Computed values

With RPBE ΔSCF on r2SCAN+rVV10 geometries, we obtain for a surface Pt atom (bonded to 9 Pt, and to N of the adsorbate; 0.2 Å above the adsorbate-free surface's top heavy atom) beside reacted NF3 (split into FN (on Pt) and 2 × F (on Pt)) on adsorbate-free Pt (111) facet (coverage 0.94 × 10¹⁴ cm⁻²) (remark: its lab check passed, but had no case like this; other products may be lower) an EB(Pt 4f7/2) (EF = 0, calibrated to one experimental line) of 72.43 eV and a Pt 4f7/2 relative binding energy (substrate line set to zero) of 1.36 eV.